Calculated properties

When hydroxylated m-HfO2(-111) [2.3 terminal + 2.3 bridging OH nm⁻², 1.5 OH nm⁻² → Br] (1.31 nm² cell) is calculated with r²SCAN+rVV10, the mean Bader charge before the modification (surface Hf bonded to 1 Br of the added atoms) is 2.72 e, the mean Bader charge after the modification (surface Hf bonded to 1 Br of the added atoms) is 2.67 e, the mean length of the intact back bonds to O before the modification (surface Hf bonded to 1 Br of the added atoms) is 2.174 Å and the mean length of the intact back bonds to O after the modification (surface Hf bonded to 1 Br of the added atoms) is 2.143 Å.
When hydroxylated anatase TiO2(001) (4.7 nm⁻² terminal OH) with 6.2 nm⁻² adsorbed HCl (1.28 nm² cell) is calculated with r²SCAN+rVV10, the mean Bader charge before the modification (surface Ti bonded to 1 Cl of the added atoms) is 2.31 e, the mean Bader charge after the modification (surface Ti bonded to 1 Cl of the added atoms) is 2.33 e, the mean length of the intact back bonds to O before the modification (surface Ti bonded to 1 Cl of the added atoms) is 1.911 Å and the mean length of the intact back bonds to O after the modification (surface Ti bonded to 1 Cl of the added atoms) is 1.921 Å.
When hydroxylated bixbyite In2O3(111) with a bridging OH coverage of 3.4 per nm², in which 3.4 OH per nm² have been replaced by Br (1.78 nm² cell) is calculated with r²SCAN+rVV10, the mean Bader charge before the modification (surface In bonded to 1 Br of the added atoms) is 1.95 e, the mean Bader charge after the modification (surface In bonded to 1 Br of the added atoms) is 1.90 e, the mean length of the intact back bonds to O before the modification (surface In bonded to 1 Br of the added atoms) is 2.200 Å and the mean length of the intact back bonds to O after the modification (surface In bonded to 1 Br of the added atoms) is 2.187 Å.
We ran r²SCAN+rVV10 on free-OH-terminated a-SiO2 with 5.5 HCl/nm² adsorbed (rearranged structure) (1.45 nm² cell) (remark: a rebuilt layer, which a real surface needn't reach; one patch of a glass that a learned potential made) and found that its mean Bader charge before the modification (surface O bonded to 1 H of the added atoms) is -1.67 e, its mean Bader charge after the modification (surface O bonded to 1 H of the added atoms) is -1.47 e, its mean length of the intact back bonds to Si before the modification (surface O bonded to 1 H of the added atoms) is 1.630 Å and its mean length of the intact back bonds to Si after the modification (surface O bonded to 1 H of the added atoms) is 1.630 Å.
We ran r²SCAN+rVV10 on initially unpassivated RuAl(110) with chlorine adsorbed to an areal density of 1.0 atoms/nm² (1.00 nm² cell) (remark: r2SCAN+rVV10's magnetism here may be an artefact) and found that its mean Bader charge before the modification (surface Ru bonded to 1 Cl of the added atoms) is -1.83 e, its mean Bader charge after the modification (surface Ru bonded to 1 Cl of the added atoms) is -1.56 e, its mean length of the intact back bonds to Al before the modification (surface Ru bonded to 1 Cl of the added atoms) is 2.577 Å and its mean length of the intact back bonds to Al after the modification (surface Ru bonded to 1 Cl of the added atoms) is 2.607 Å.
When partially F-substituted Si(100)-(2×1):H (one H per dimer atom, 0.8 H nm⁻² exchanged for F) (1.18 nm² cell) is calculated with r²SCAN+rVV10, the mean Bader charge before the modification (surface Si bonded to 1 F of the added atoms) is 0.68 e, the mean Bader charge after the modification (surface Si bonded to 1 F of the added atoms) is 0.81 e, the mean length of the intact back bonds to Si before the modification (surface Si bonded to 1 F of the added atoms) is 2.373 Å and the mean length of the intact back bonds to Si after the modification (surface Si bonded to 1 F of the added atoms) is 2.374 Å.
When initially bare Al(100), after adsorbing 3.1 F per nm² (1.27 nm² cell) is calculated with r²SCAN+rVV10 (remark: a rebuilt layer, which a real surface needn't reach), the mean Bader charge before the modification (surface Al bonded to 1 F of the added atoms) is 0.00 e, the mean Bader charge after the modification (surface Al bonded to 1 F of the added atoms) is 0.36 e, the mean length of the intact back bonds to Al before the modification (surface Al bonded to 1 F of the added atoms) is 2.842 Å and the mean length of the intact back bonds to Al after the modification (surface Al bonded to 1 F of the added atoms) is 2.843 Å.
When initially clean Cu(100) after adsorption of 3.9 H atoms per nm² (1.01 nm² cell) is calculated with r²SCAN+rVV10, the mean Bader charge before the modification (surface Cu bonded to 1 H of the added atoms) is -0.02 e, the mean Bader charge after the modification (surface Cu bonded to 1 H of the added atoms) is 0.06 e, the mean length of the intact back bonds to Cu before the modification (surface Cu bonded to 1 H of the added atoms) is 2.499 Å and the mean length of the intact back bonds to Cu after the modification (surface Cu bonded to 1 H of the added atoms) is 2.512 Å.
We ran r²SCAN+rVV10 on initially bare TiN(100), after adsorbing 16.8 H per nm² (0.71 nm² cell) (remark: a rebuilt layer, which a real surface needn't reach) and found that its mean Bader charge before the modification (lifted surface N bonded to 3 H of the added atoms) is -1.78 e, its mean Bader charge after the modification (lifted surface N bonded to 3 H of the added atoms) is -1.19 e, its mean length of the intact back bonds to Ti before the modification (lifted surface N bonded to 3 H of the added atoms) is 2.120 Å and its mean length of the intact back bonds to Ti after the modification (lifted surface N bonded to 3 H of the added atoms) is 2.202 Å.
We ran r²SCAN+rVV10 on a reconstructed, initially bare β-Ga2O3(010) surface with 0.7 HCl/nm² adsorbed (1.37 nm² cell) (remark: a rebuilt layer, which a real surface needn't reach) and found that its mean Bader charge before the modification (surface O bonded to 1 H of the added atoms) is -1.32 e, its mean Bader charge after the modification (surface O bonded to 1 H of the added atoms) is -1.32 e, its mean length of the intact back bonds to Ga before the modification (surface O bonded to 1 H of the added atoms) is 1.848 Å and its mean length of the intact back bonds to Ga after the modification (surface O bonded to 1 H of the added atoms) is 1.874 Å.
We ran r²SCAN+rVV10 on initially bare a-Al2O3 with 7.2 HF adsorbed per nm² (1.11 nm² cell) (remark: a rebuilt layer, which a real surface needn't reach; one patch of a glass that a learned potential made) and found that its mean Bader charge before the modification (surface O bonded to 1 H of the added atoms) is -1.71 e, its mean Bader charge after the modification (surface O bonded to 1 H of the added atoms) is -1.50 e, its mean length of the intact back bonds to Al before the modification (surface O bonded to 1 H of the added atoms) is 1.761 Å and its mean length of the intact back bonds to Al after the modification (surface O bonded to 1 H of the added atoms) is 1.845 Å.
When initially clean α-MoO3(010) after 1:2 replacement of oxygen by fluorine (7.0 O nm⁻² replaced) (1.29 nm² cell) is calculated with r²SCAN+rVV10 (remark: a rebuilt layer, which a real surface needn't reach; the slab may be too thin), the mean Bader charge before the modification (surface Mo bonded to 2 F of the added atoms) is 2.80 e, the mean Bader charge after the modification (surface Mo bonded to 2 F of the added atoms) is 2.88 e, the mean length of the intact back bonds to O before the modification (surface Mo bonded to 2 F of the added atoms) is 1.965 Å and the mean length of the intact back bonds to O after the modification (surface Mo bonded to 2 F of the added atoms) is 1.961 Å.
We ran r²SCAN+rVV10 on the hydroxylated (111) face of MgO with chlorine in place of 6.6 of the original 13.1 bridge-bonded OH groups per square nanometer (0.92 nm² cell) and found that its mean Bader charge before the modification (surface Mg bonded to 1 Cl of the added atoms) is 1.75 e, its mean Bader charge after the modification (surface Mg bonded to 1 Cl of the added atoms) is 1.74 e, its mean length of the intact back bonds to O before the modification (surface Mg bonded to 1 Cl of the added atoms) is 2.067 Å and its mean length of the intact back bonds to O after the modification (surface Mg bonded to 1 Cl of the added atoms) is 2.044 Å.
When single-layer MoS2 with 11.5 adsorbed H atoms per nm² (1.40 nm² cell) is calculated with r²SCAN+rVV10 (remark: a rebuilt layer, which a real surface needn't reach), the mean Bader charge before the modification (surface S bonded to 1 H of the added atoms) is -0.66 e, the mean Bader charge after the modification (surface S bonded to 1 H of the added atoms) is -0.32 e, the mean length of the intact back bonds to Mo before the modification (surface S bonded to 1 H of the added atoms) is 2.403 Å and the mean length of the intact back bonds to Mo after the modification (surface S bonded to 1 H of the added atoms) is 2.553 Å.
When Ir(111), with a quarter layer of O in fcc hollows (2×2), after adsorbing 15.7 Cl per nm² (1.02 nm² cell) is calculated with r²SCAN+rVV10 (remark: a rebuilt layer, which a real surface needn't reach), the mean Bader charge before the modification (lifted surface Ir bonded to 4 Cl of the added atoms) is 0.23 e, the mean Bader charge after the modification (lifted surface Ir bonded to 4 Cl of the added atoms) is 1.39 e, the mean length of the intact back bonds to Ir, O before the modification (lifted surface Ir bonded to 4 Cl of the added atoms) is 2.253 Å and the mean length of the intact back bonds to Ir, O after the modification (lifted surface Ir bonded to 4 Cl of the added atoms) is 2.444 Å.
We ran r²SCAN+rVV10 on AlN(10-10), with one NH2 on each top Al and one H on each top N, after adsorbing 8.6 HF per nm² (0.93 nm² cell) (remark: a rebuilt layer, which a real surface needn't reach) and found that its mean Bader charge before the modification (lifted surface Al bonded to 3 F of the added atoms) is 2.51 e and its mean Bader charge after the modification (lifted surface Al bonded to 3 F of the added atoms) is 2.60 e.
When β-Si3N4(0001) (6.0 NH2/nm², 6.0 NH/nm²) after uptake of 1.3 HF/nm² (1.50 nm² cell) is calculated with r²SCAN+rVV10, the mean Bader charge before the modification (surface Si bonded to 1 F of the added atoms) is 3.22 e, the mean Bader charge after the modification (surface Si bonded to 1 F of the added atoms) is 3.26 e, the mean length of the intact back bonds to N before the modification (surface Si bonded to 1 F of the added atoms) is 1.723 Å and the mean length of the intact back bonds to N after the modification (surface Si bonded to 1 F of the added atoms) is 1.706 Å.
When a rearranged form of amorphous InGaZnO4 with OH, after adsorbing 5.2 HF per nm² (1.16 nm² cell) is calculated with r²SCAN+rVV10 (remark: a rebuilt layer, which a real surface needn't reach; one patch of a glass that a learned potential made), the mean Bader charge before the modification (surface Zn bonded to 2 F of the added atoms) is 1.34 e, the mean Bader charge after the modification (surface Zn bonded to 2 F of the added atoms) is 1.40 e, the mean length of the intact back bonds to O before the modification (surface Zn bonded to 2 F of the added atoms) is 1.992 Å and the mean length of the intact back bonds to O after the modification (surface Zn bonded to 2 F of the added atoms) is 2.009 Å.
When Si0.5Ge0.5(100), with OH on each dimer's Si and H on its Ge, on alternate sides of the row, after replacing 3.3 OH per nm² by Cl (1.23 nm² cell) is calculated with r²SCAN+rVV10 (remark: one random arrangement of the alloy), the mean Bader charge before the modification (surface Si bonded to 1 Cl of the added atoms) is 1.08 e, the mean Bader charge after the modification (surface Si bonded to 1 Cl of the added atoms) is 0.85 e, the mean length of the intact back bonds to Ge, Si before the modification (surface Si bonded to 1 Cl of the added atoms) is 2.403 Å and the mean length of the intact back bonds to Ge, Si after the modification (surface Si bonded to 1 Cl of the added atoms) is 2.400 Å.
When initially unpassivated InP(110) with hydrogen adsorbed to an areal density of 4.1 atoms/nm² (1.47 nm² cell) is calculated with r²SCAN+rVV10, the mean Bader charge before the modification (surface In bonded to 1 H of the added atoms) is 0.87 e, the mean Bader charge after the modification (surface In bonded to 1 H of the added atoms) is 1.01 e, the mean length of the intact back bonds to P before the modification (surface In bonded to 1 H of the added atoms) is 2.512 Å and the mean length of the intact back bonds to P after the modification (surface In bonded to 1 H of the added atoms) is 2.568 Å.